Computed values

Ga2AlLuO6 in Cm, #8
functional: mBJ
remark: doubtful
hole effective mass (harmonic mean over directions): 1.596 m0

smithsonite (ZnCO3) in R-3c, +2.25% biaxial strain in the (0001) plane
functional: DFT-PBE
hole effective mass (harmonic mean over directions): 1.687 m0

Cd2MgTe3 in Imm2, #44
functional: DFT-PBEsol
hole effective mass (harmonic mean over directions): 0.235 m0

ZrTiO4 in R-3m, #166, at 20 GPa
functional: DFT (LDA)
hole effective mass (harmonic mean over directions): 0.738 m0

Al3ScO6 in R3, #146, biaxially strained by -0.5% in the (0001) plane
functional: DFT-PBEsol
remark: doubtful
hole effective mass (harmonic mean over directions): 2.886 m0

Zn2SeTe in P3m1, #156
functional: DFT-r2SCAN
hole effective mass (harmonic mean over directions): 0.280 m0

silicon carbide in P3m1, #156, biaxially strained by -3% in the (10-10) plane
functional: DFT-PBE
hole effective mass (harmonic mean over directions): 0.564 m0
strain energy: 34.82 meV/atom
mean in-plane stress (negative in compression): -17.67 GPa
experiment: unstrained SiC (4H, P63mc): hole mass = 1 m_e (density-of-states)

LiMg6GaO8 in P4/mmm
functional: mBJ
hole effective mass (harmonic mean over directions): 1.808 m0